Simulation summary

Experiment gives WAlO4 (C2/m) a density of 7.69 g/cm³ (single crystal). According to HSE06 hybrid DFT, WAlO₄ [No. 164] has a density of 4.878 g/cm³, a mean distance to the nearest neighbour of 1.863 Å, a lattice constant a of 5.591 Å, a lattice constant c of 6.912 Å and a mean distance from Al to its 6 nearest neighbours of 2.343 Å.
According to DFT (PBEsol), MnAg₄Au₄Cu₂ [No. 8] has a density of 13.52 g/cm³, a mean distance to the nearest neighbour of 2.721 Å, a lattice constant a of 14.19 Å, a lattice constant b of 4.008 Å, a lattice constant c of 6.330 Å and a β of the conventional cell of 106.9 °.